crystal  system  method  remark  passivation reaction energy (negative if exothermic) exchanging atoms with Cl2 molecules (Fermi level at mid-gap of amorphous InGaZnO4) [eV]  passivation reaction energy (negative if exothermic) from HCl, releasing 1/2 H2 (Fermi level at mid-gap of amorphous InGaZnO4) [eV]
missing O atom with Cl added, near the boundary of amorphous SiO2 on amorphous InGaZnO4 (model 2)  at a depth of 1.7 Å in amorphous SiO2 from interface 1  HSE06  one site in one model; includes a wider rearrangement of the stack; a nearby site is lower; a lower state of another sort isn't counted; not checked against measurements  -2.11  -1.13